MgZnAl<sub>4</sub>O<sub>8</sub> (space group F-43m), biaxially strained by +1.2% in the (001) plane / DFT-PBEsol / ΔE vs. the undeformed cell 2.176 meV per atom / avg. in-plane stress (+ = tension) 3.103 GPa
FeTeSe (space group Pmn21), +1.5% uniaxial strain along [010], other dimensions held / PET-OMat-S (machine-learned potential) (remark: without LO-TO splitting) / ω<sub>max</sub>(Γ) 268 cm^-1
ZrWMo<sub>4</sub>N<sub>6</sub> (space group P3m1), pressure: 2 GPa / DFT-PBEsol / volume strain ε<sub>V</sub> -0.560 %
KNiSiO<sub>4</sub> (space group P6<sub>3</sub>) / PBE+U / lattice parameter along the a axis 5.240 angstrom / unit cell dimension c 9.047 angstrom